Calculated properties

K3IO5 (space group P4/nmm)
functional: HSE06
computed bandgap: 3.26 eV

CaZn2(PO4)2 (space group P-1)
functional: HSE06
computed bandgap: 5.89 eV

calcium titanium oxide CaTi2O4 (space group No. 63)
functional: HSE06
computed bandgap: 2.08 eV

Mg7Si8O22(O2) (space group C2/m)
functional: r²SCAN
computed bandgap: 4.02 eV

Ca-Pd-In-Al compound Ca2Pd5InAl2 (space group No. 127)
functional: r²SCAN
computed bandgap: 0.00 eV

SbP2O7 (space group No. 14)
functional: r²SCAN
computed bandgap: 0.28 eV

NaCl-type SnSe
functional: HSE06
computed bandgap: 0.00 eV
observed: SnSe (α, Pnma): band gap 0.86 eV

Cs2Ag2PaTe4 (space group C222)
functional: r2SCAN+rVV10
computed bandgap: 0.90 eV

C11H11ClO3 (space group No. 4)
functional: HSE06
computed bandgap: 3.09 eV

C10H24N2O4 (space group No. 12)
functional: HSE06
computed bandgap: 5.36 eV

C12H10N2PtS2 (space group No. 15)
functional: HSE06
computed bandgap: 1.51 eV

RbK2Mg3H9 (space group R-3m)
functional: HSE06
computed bandgap: 3.88 eV